[DFT (r2SCAN)] Cs2RbIrO6 (cesium rubidium iridium oxide) (space group Fm-3m), metal: Li, role: cathode: average discharge voltage to a 1.5 V cutoff vs. Li metal = 2.26 V, capacity for lithium uptake on discharge to 1.5 V = 377 mAh/g, volumetric change when discharged against lithium to a 1.5 V cut-off = 36 %
[r2SCAN+rVV10] CaV2O5 (space group Pmmn): net magnetization = 0.00 μ_B/atom
[DFT (r2SCAN)] NaAcF4 (sodium actinium fluoride) (space group P3): ΔHf = -4.00 eV/atom
[AFQMC on cohesion (against r2SCAN)] CaSiN2 (space group I-42d): cohesive energy correction ΔE_coh from AFQMC = -0.05 eV/atom
[DFT (PBE)] Ti3OS (space group Cmcm): G = 88 GPa, tensile modulus = 226 GPa
[r2SCAN+U] CoHfF6 (cobalt hafnium fluoride) (space group R-3): site magnetic moment (max.) = 2.66 Bohr magnetons, μ_0M_s = 0.00 T, energy by which FM order is favored over the best competing order = -1 meV per magnetic atom
[DFT (r2SCAN)] Ca2PbS3 (space group Immm): net magnetization = 0.00 μ_B/atom
[r2SCAN+rVV10] Rb2ReBr6 (rubidium rhenium bromide) (space group Fm-3m): K0 = 18 GPa
[r2SCAN linear response, Monte Carlo] KAg(CO3)F (space group Ima2): Néel temperature from linear-response theory = 89 K
[DFT (PBE)] Sr2LaBi2F13 (strontium lanthanum bismuth fluoride) (space group Cm), no spin: ΔHf = -3.25 eV/atom
[DFT (r2SCAN)] LiCr2O4 (space group C2/m): cell volume per atom = 9.9 A^3/atom
[PBE against the same structure] KAlSi3O8 (space group P3), compare: structure: energy with respect to the lower-energy polymorph reported for the trial (PBE) = 20 meV atom⁻¹
[DFT (r2SCAN)] CaNiAl2 intermetallic (space group Cmcm), element: H: average binding energy of interstitial H = 0.34 eV/atom, volumetric swelling on hydrogen uptake = 0.7 %, inserted H per f.u. = 1, energy of the H-filled structure relative to competing phases = 117 meV atom⁻¹, abs(ΔV) per H atom added = 0.6 Å³
[hybrid DFT (HSE06)] K2CuP (space group Cmcm): calculated Eg (direct) = 2.02 eV, density ρ = 2.70 g cm⁻³, energy above the lowest-energy combination of other phases = -26 meV atom⁻¹
[r2SCAN+rVV10] KBaRuO4 (potassium barium ruthenium oxide) (space group P4/nmm): ΔHf = -1.96 eV/atom
[a switching path (energies and Berry phases in r2SCAN)] delta-aluminum oxide hydroxide (space group Pmn2_1): ideal switching field = 22.4 MV/cm
[r2SCAN+rVV10] RbAlGe3O8 (space group P4_2/m): net magnetization = 0.00 μ_B/atom
[HSEsol] CsTl2Cl6 (space group Fd-3m): density ρ = 3.78 g cm⁻³, energy above the lowest-energy combination of other phases = 117 meV atom⁻¹
[r2SCAN+rVV10] Li2Mn(OH)6 (space group P31c): ΔHf = -1.51 eV/atom
[HSEsol] Ba5Ta4S15 (barium tantalum sulfide) (space group P6_3/mmc): cell volume per atom = 23.7 A^3/atom
[r2SCANh] Y3CuGeS7 (space group P6_3): net magnetization = 0.00 μ_B/atom
[r2SCAN+U+rVV10] MnTi2Br6 (space group C2/m): net magnetization = 0.00 μ_B/atom
[r2SCAN+U] cobalt(III) fluoride (space group P4/mbm): ΔHf = -2.11 eV/atom; vs expt.: CoF3 (R-3c): formation enthalpy = -193.8 kcal/mol, or -2.101 eV/atom (298 K)
[DFT (r2SCAN)] Ni8FeS8 (space group Fm-3m): net magnetization = 0.00 μ_B/atom